HSE06 gives HgSbO2I (P21/m) (remark: doubtful: it relaxed to a cell whose proportions differ from the given one's by over 8%; without LO-TO splitting) a highest phonon wavenumber at q = 0 (without LO–TO splitting) of 618 1/cm. mBJ gives BeCd3Se4 (I-42m) a direction-averaged hole mass mh (harmonic mean) of 0.439 m_e. PBEsol gives Cd2VO4 (C2/m) a net magnetization of 0.14 μB per atom. r2SCAN predicts that B19 TiPd (Pmma) (+2.25% [001]/[100] shear strain) has a lowest optical phonon frequency at Γ (imaginary shown as negative) of 78.72 1/cm. PBEsol gives Na3H2F (I4/mmm) an average ε∞ of 2.679, a long-wavelength index of refraction (isotropic average) of 1.637 and a birefringence Δn (ne − no) of -0.035. SCAN predicts that ScRhCu4 (F-43m) has a density of electronic states g(E) within roughly 0.2 eV on either side of the Fermi level of 0.639 states/eV per atom. HSE06+D3(BJ) predicts that B8 BeS has a calculated direct band gap of 4.487 eV. PBEsol predicts that ScCdPd4 (F-43m) has a bulk modulus B0 of 153 GPa.